Computed values

AM05 predicts that Hf₂MnVPt₄ [Cmmm] (fixed Mo₂MnVPt₄ cell) has a net magnetic moment of 0.34 μB/atom.

rSCAN predicts that Ca₂ZnO₃ [Cmc2₁] (remark: doubtful: it includes the strain energy of another functional's geometry) has a formation energy of -2.62 eV/atom.

Tersoff (force field) predicts that ordered Si₀.₁₂₅Ge₀.₈₇₅ [P-4m2] ([110] axis strained uniaxially by -3%) has a volume of 22.0 Å³/atom.

PET-OMAD-S (machine-learned potential) gives RbCdClBr₂ [P2₁/m] (under biaxial strain of -1.5% in the (001) plane) an energy relative to the unstrained cell of 0.899 meV/atom and a mean in-plane stress, positive in tension of -0.310 GPa.